First-principles data

[r²SCAN] diamond-cubic Ge (Fd-3m), Ga on Ge's site next to a vacancy of Ge, in its lowest form at each charge (remark: the spin is unsure): relaxation volume ΔV_rel of the -1 charge state, Fermi energy at the valence band edge = -12.7 Å³, ΔV_rel (q = -1, E_F = E_C) = -20.1 Å³, ∂E^f/∂ε_biax, (001) plane, tensile ε > 0, q = -1, E_F = VBM = 74 meV/%, rate of change of the formation energy with uniaxial-stress tensile strain along [110], q = -1, Fermi energy at the valence band edge, lowest value over orientations = 24 meV/%, maximum strain derivative of the defect formation energy over orientations, uniaxial tension along [110], charge state -1, Fermi level at the VBM = 48 meV/%
[r2SCAN with a full core hole] a-InGaO (In:Ga = 3:1), O atom (neighbours Ga at 1.86 Å (which has 4 O), In at 2.14 Å (6 O), In at 2.32 Å (6 O), In at 2.39 Å (6 O)), non-defective cell, melt-quench realization 7, spectrum broadened by 1 eV, photon energies calibrated using the experimental ZnO peak (remark: such values missed their lab check; a learned potential made the glass): O K-edge absorption threshold (taken at a cross-section of 0.25 Mb) = 532.24 eV, spectral centroid E_c of the oxygen K-edge absorption in the range 528 to 548 eV = 538.21 eV, O K-edge XANES peak energy (peak 1 of 2) = 534.2 eV, energy of the 2nd of 2 peaks in the O K-edge XANES = 538.6 eV
[rev-vdW-DF2] (101)-oriented alpha-cristobalite SiO2 with 4.9 Q3 Si-OH surface sites per nm², band of the bend of OH bonded to Si (one mode per cell) at the reacting site after the step O-Hf(C5H5)(NMe2)(OH)* + H2O → O-Hf(C5H5)(OH)2* + HNMe2 (earlier: HfCp(NMe2)3 binds at O-H and loses NMe2 as HNMe2, then H2O replaces the grafted group's NMe2 with OH, releasing HNMe2), cell covering 1.6 square nanometres (remark: not checked against measurements; the product may have lower forms): infrared band strength per cell for out-of-plane polarisation = 54 km/mol
[HSE] H_i in the interfacial region of HfSiO4 on Si(001), 0.2 Å into the amorphous HfSiO4 from interface 1, the upper (001) face of Si against HfSiO4, bonded to 1 Hf + 1 Si at charge +1, bonded to 1 Si at charge -1 (remark: one site in one model; a metastable level; its rebonding leaves an atom further out short of a bond; this method missed its lab check): 0/-1 CTL with respect to the VBM of Si = 0.41 eV, CTL (0/-1) depth below the Si CBM = 0.72 eV, thermodynamic charge-state transition energy (0/-1) measured from the valence band top of amorphous HfSiO4 = 3.17 eV, E_CBM(a-HfSiO4) − ε(0/-1) = 2.73 eV
[r2SCAN ΔSCF on r2SCAN+rVV10 geometries] hydroxylated (-111) surface of monoclinic HfO2 (2.3 terminal OH/nm², 2.3 bridging OH/nm², 2.3 H2O/nm²), Zn atom (in C2H5Zn; bonded to C, and to 3 O of the surface) of the adsorbed product of the step O-H* + ZnEt2 → O-ZnEt* + C2H6, adsorbed at a surface density of 0.76 × 10¹⁴ per cm² (remark: not checked against measurements; the product may have lower forms): Zn 2p3/2 core-level shift vs. Zn bonded to 2 C in gas-phase diethylzinc = -2.21 eV, initial-state part of the Zn 2p3/2 shift (relative to Zn bonded to 2 C in gaseous ZnEt2) = -1.28 eV, final-state (screening) part of the Zn 2p3/2 shift (relative to Zn bonded to 2 C in gaseous ZnEt2) = -0.93 eV
[PBEsol ΔSCF on r2SCAN geometries] wurtzite BeO (P63mc), B on Be's site next to F on O's site, charge -2, atom: F with 3 Be at 1.54 to 1.73 Å, part of the defect (remark: such values missed their lab check, which had only other elements): F 1s core-level shift with respect to F_O in the +1 charge state = -3.32 eV
[r²SCAN] WC (P-6m2, #187), structure type WC, [2-1-10] tensile test at a constant 4 GPa confining pressure, otherwise relaxed, stress and strain zeroed after hydrostatic loading: volumetric strain at a tensile strain of 1% = 0.6 %, volumetric strain at a tensile strain of 2.5% = 1.4 %, volumetric strain at a tensile strain of 5% = 2.7 %, volumetric strain at a tensile strain of 7.5% = 4.1 %, volumetric strain at a tensile strain of 10% = 5.5 %, volumetric strain at a tensile strain of 12.5% = 6.7 %
[GGA-PBEsol] perovskite BaZrO3 supercell of 8 formula units with 1 Zr replaced by In and another 1 by Ta, most stable ordering found, relaxed to zero stress, space group P-1, pc axes ordered a ≤ b ≤ c, single domain at 0 K, clamped lattice (remark: not checked against measurements; its symmetry isn't settled): dielectric constant along a between fields of ±1 MV/cm = 61.2, electric-field-induced polarisation in the a direction at 1 MV/cm = 5.33 μC cm⁻², a-axis stored energy density U at 1 MV/cm = 2.64 J/cm³
[TASK on r2SCAN geometries] CdTe (F-43m) with Na on 6.25% of the Cd sites (9.0×10²⁰ cm⁻³), periodic array of neutral dopants, at the undoped r2SCAN+rVV10 lattice, no spin-orbit coupling (remark: not checked against measurements): doping-induced valence band edge shift (aligned at the host cores) = 0.064 eV, spectral weight retained by the valence band edge = 97 %, VBM weight on Na = 0.1 %, change in CBM energy due to doping, with the host atom cores as reference = 0.211 eV, unfolded weight at the conduction band edge E_c = 92 %, sodium character of the conduction band edge = 0.1 %
[r2SCAN+rVV10] amorphous SrTiO3, reaction Sr-O + H2 → Sr-H + H-O of one molecule with one Sr-O bond, at one 2.36 Å bond picked as typical, with the attacked Sr bonded to 8 O, and the leaving O to 1 Ti and 3 Sr at angles of 102°, 110° and 118° to the bond, at the transition state (remark: a learned potential made the glass; other bonds change too; reducing the cations instead may be far more favourable; the attacked bond doesn't fully break): atoms-in-molecules (AIM) charge on the Sr undergoing attack = 1.58 e, Bader charge q(O) of the leaving atom = -1.34 e, q_Bader(attacking H of the molecule) = -0.69 e, Bader charge on the transferred H atom = 0.59 e
[r2SCAN+rVV10] hydrogen-terminated silicon (110) with one Si-H bond per top-layer atom, etch step (*Si)(*SiH)2Si• + HF(g) → (*Si)(*SiH)2SiF + H(g) (the dangling bond taking F from HF), computational cell spanning 1.25 nm² in the surface plane: ZPE contribution to the overall reaction energy (reactants and products both separated) = -0.18 eV
[RPBE//rev-vdW-DF2] the reaction SiH3CH3* → CH3* + SiH3* on Si-terminated Mo3Si(110) precovered with 7.4 Br per nm², 1.35 nm² cell (remark: not checked against measurements; the layer rearranges into a higher form than its reference, and a lower one may exist; an adsorbed state may be short-lived): reaction energy at infinite separation of the adsorbed species = 2.41 eV
[r2SCAN + transition-state theory] hydrogen interstitial (H_i) in amorphous In-W oxide with In:W = 14:1, independent structural model 6 with 156 atoms (remark: a learned potential made the glass; the activation energy is too high, to judge by measurements on In-Ga-Zn oxides): effective activation energy of defect diffusion, charge state +1, 100 to 400 °C = 1.42 eV, common logarithm of the pre-exponential diffusion constant D₀ in cm² s⁻¹, charge state +1, 100 to 400 °C = -1.9
[HSE06 on r2SCAN geometries] SiC (P6_3mc, #186), tantalum replacing silicon at the carbon-core 90° Shockley partial basal dislocation, 4H polytype, Burgers vector 1/3⟨1-100⟩, line along ⟨11-20⟩, glide plane (0001), core structure: glide set, with the single-period reconstruction, one defect per 12.3 Å of line (remark: the same calculation in r2SCAN missed its lab check in Si): dislocation binding energy for a Fermi level 0.51 eV above the valence band maximum, positive if attractive = 1.37 eV, dislocation binding energy for a Fermi level 2.61 eV above the valence band maximum, positive if attractive = 3.22 eV
[ωB97M-V/SMD//B3LYP-D4] the aqueous cleavage of the Si-N bond of Si(NH2)(OH)2-NH2 (a cluster model of silicon nitride) by HF with HCl, 3 further explicit waters, etchant at 1 mol/L, its parts already together, an alternative to the lowest path found, associative path (remark: this method missed its lab check; ωB97M-V's Si-N barriers are far below those from measured etch rates): largest free energy barrier at 25 °C measured from the reactants or any preceding minimum = 46.6 kJ mol⁻¹
[HSE06 on r2SCAN geometries] a-GaZnO (Ga:Zn = 5:1), O atom (bonded to 3 Ga; 3.67 Å from the defect) at an O vacancy (charge 0; the missing O was bonded to 3 Ga; nearest metals Ga at 1.5 Å, Ga at 1.6 Å, Ga at 2.8 Å, Ga at 3.1 Å and Ga at 3.7 Å) (remark: such values missed their lab check; a learned potential made the glass): electric quadrupole coupling constant C_Q of the O-17 nucleus = 5.09 MHz
[optB88-vdW on rev-vdW-DF2 geometries] adsorbate-free Ni(111) surface, ordered monolayer of the alcohol C4H10O (R-OH → RO* + ½ H2, R = butyl), areal density 5.5 nm⁻², 2-molecule supercell (remark: this kind of calculation missed its lab check; such changes were mostly too negative; noisy by about 0.05 eV): coating-induced work function change = -2.19 eV
[GGA-PBEsol] a single Co adatom on Al(111) with Mn in a quarter of its top layer (remark: functionals disagree on its spin; the added element's arrangement is assumed): d_min(adatom–Al) at the saddle point of the lowest-energy hopping path = 2.21 Å, elevation above the unadsorbed surface's outermost atom at the activated state of the easiest hop = 1.38 Å, Bader charge at the saddle point of the lowest-barrier hop = -1.66 e, adatom spin moment magnitude (Hirshfeld) at the lowest-barrier hopping saddle point = 0.53 Bohr magnetons
[TASK on r2SCAN geometries] R3m InGaZnO4 with Nb substituted for 4% of the Ga atoms (4.9×10²⁰ cm⁻³), non-SOC calculation, crystal with distinct Ga and Zn layers, ordered array of charge-neutral dopants, local symmetry C_s, undoped lattice constants from r2SCAN (remark: the same calculation in HSE06 missed its lab check): increase in the optical gap ΔE_g,opt (undoped host, rigid bands, equal electron density) = 1.058 eV, optical effective mass of the undoped host in the rigid-band approximation at the same electron concentration = 0.424 m_0, unscreened Drude plasma frequency of the pure host with equivalent rigid-band electron doping = 1.79 eV
[GGA-PBEsol] perovskite BaTiO3 with 1 Sc for Ti and 1 interstitial H in 8 formula units, lowest arrangement found, stress-free, space group P1, pseudocubic axes a ≤ b ≤ c (remark: the same calculation in PBEsol on the r2SCAN+rVV10 structure missed its lab check): high-frequency dielectric constant along a = 5.79, ε_∞ (E ∥ b) = 5.60, high-frequency relative permittivity parallel to the c axis = 5.49
[transition-state theory on rev-vdW-DF2 on r2SCAN+rVV10 geometries] BSG dielectric containing four boron atoms per 15 silicon atoms (represented by Si30B8O72), one NH3 molecule (remark: not checked against measurements; the glass is a bond-switching model; uncertain by an order of magnitude or more; a real film may be far more permeable; in some cells a lower path may be missing): log10 P (P in mol m⁻¹ s⁻¹ Pa⁻¹, dilute gas, 200 °C, median of 5 cells) = -23.7, log10 P (P in mol m⁻¹ s⁻¹ Pa⁻¹, dilute gas, 400 °C, median of 5 cells) = -21.2, log10 P (P in mol m⁻¹ s⁻¹ Pa⁻¹, dilute gas, 900 °C, median of 5 cells) = -18.6
[HSE06 ΔSCF on r2SCAN geometries] a-InZnO (In:Zn = 1:5), In atom (with a share of the trapped electrons; neighbours O at 2.16, 2.17 and 2.21 Å; nearest metal Zn at 2.77 Å; 1.7 Å from the defect) at an O vacancy (charge 0; the missing O was bonded to 2 In and 2 Zn; nearest metals In at 1.7 Å, Zn at 1.9 Å, Zn at 2.1 Å, In at 2.9 Å and Zn at 3.2 Å) (remark: not checked against measurements; a learned potential made the glass; it may ionize in a larger cell): In 3d XPS binding energy shift vs. the mean over In atoms in the defect-free film = -0.37 eV
[ωB97X-D3(BJ)] protonolysis reaction WO2Cl2(g) + H2O2(g) → WO2(OOH)Cl(g) + HCl(g): interatomic distance R(W-O) of the newly created bond in the first product = 1.93 Å, MBO of the newly formed W–O bond in product 1 = 1.16, Hirshfeld charge of W in the first product = 0.80 e, H–Cl internuclear separation for the new bond in the second-listed product = 1.28 Å, second-product Mayer bond order for the newly created H–Cl bond = 0.99
[PBEsol on HSE06 geometries] bixbyite In2O3 (Ia-3), Au on In's site, charge +1, spin 1/2, on the In site with 6 O at a mean 2.18 Å, about Ci symmetry, nucleus: In with 6 O at 2.12 to 2.27 Å, 3.35 Å from the atom with the most spin, mean of 2 alike (remark: this charge is never the stable one): e²Qq/h of ¹¹⁵In = 144 MHz, net spin within the atom's Voronoi cell = 0.000 electrons
[optB88-vdW on rev-vdW-DF2 geometries] bare Pd(111), ordered monolayer of the phosphonic acid C8H19O3P (R-PO(OH)2 → RPO3H* + ½ H2, R = octyl), 3.81 molecules per nm², 1 per cell (remark: not checked against measurements; r2SCAN+rVV10's magnetism here may be an artefact; noisy by about 0.05 eV): substrate work function before coating = 5.58 eV
[TASK on r2SCAN geometries] GaAlAs2 (P-4m2) with Si on 1.56% of the As sites (3.4×10²⁰ cm⁻³), ordered alloy, periodic array of neutral dopants, at the undoped r2SCAN lattice, no spin-orbit coupling (remark: the same calculation in HSE06 missed its lab check): calculated bandgap shift of the undoped host with the same number of holes and a uniform compensating background = 0.007 eV, hole optical effective mass (undoped host, same hole concentration, jellium background) = 0.465 m_0, unscreened intraband plasma energy ħω_p of the undoped host cell charged with an equal number of holes in jellium = 1.01 eV
[r2SCAN with semicore states] amorphous multicomponent oxide with In, Ga and Zn cations in a mole ratio of 10:1:1, In atom (bonded to 5 O at 2.09 to 2.18 Å), pristine, quenched model 5 (remark: such values missed their lab check, which had only other elements; a learned potential made the glass): ¹¹⁵In NMR quadrupolar coupling parameter C_Q = 170 MHz
[HSE] monoclinic ZrO2 (P21/c), Ge on Zr's site next to Sc on Zr's site, charge 0, spin 1/2, about C1 symmetry, nucleus: O with 1 Ge at 1.86 Å and 1 Zr at 2.17 Å, with the most spin (remark: a lower, rearranged state exists): ¹⁷O principal hyperfine coupling constant (smallest in magnitude) = 34.4 MHz, intermediate-magnitude principal value of the ¹⁷O hyperfine tensor = 36.2 MHz, ¹⁷O principal hyperfine coupling constant (largest in magnitude) = -234 MHz, core-polarization contribution to the ¹⁷O isotropic hyperfine coupling constant = 77.7 MHz
[HSE06 on r2SCAN geometries] AlSb (F-43m), Ge on Al's site at the Sb core of the 90° Shockley partial, Burgers vector 1/6⟨112⟩, line along ⟨110⟩, glide plane (111), core structure: glide set, with the double-period reconstruction, one defect per 17.5 Å of line (remark: not checked against measurements; includes the potential of a charged line, which depends on the cell): +1/-1 charge-state transition energy at the dislocation core, referenced to the bulk valence band edge = 0.61 eV, -1/-2 charge-state transition energy at the dislocation core, referenced to the bulk valence band edge = 0.81 eV
[r2SCAN+rVV10//rev-vdW-DF2] CH2CC(ads) on Ni2Al3(10-11) with Al termination (remark: the same calculation in rev-vdW-DF2 missed its lab check): formation energy relative to CH4(g) and H2(g) = 3.78 eV
[r²SCAN] amorphous multicomponent oxide with In, Ga and Zn cations in a mole ratio of 1:3:2, Ga atom (neighbours O at 1.87, 1.91, 1.94 and 1.96 Å; H at 1.82 Å; nearest metal Zn at 3.11 Å; 1.82 Å from the defect) at interstitial H (charge -1; as H on metal; nearest metals Ga at 1.8 Å, In at 2.1 Å, Ga at 2.5 Å, Zn at 2.6 Å and Ga at 2.6 Å) (remark: not checked against measurements; a learned potential made the glass; usually not the lowest form at this charge; without the cell's charged background, about 0.2 eV higher per unit of positive charge; with the core hole its sign may differ): initial-state Ga 1s core-level binding energy shift relative to the Ga average in the defect-free film = -0.46 eV, Ga 1s BE shift (initial state only, same atom, defective minus pristine) = -0.38 eV
[r2SCAN molecular dynamics] AlF3, Al PKA, α-AlF3, 6 F neighbours, 176-atom supercell at 0 K, PKA direction [-0.28 1 -0.72 -0.28], 24° from the closest bond direction, impact parameter 0.8 Å with the F atom 1.6 Å ahead, single trajectory at E_PKA = 74 eV: distance between the recoiling atom and its original site 404.85 fs into the recoil = 3.37 Å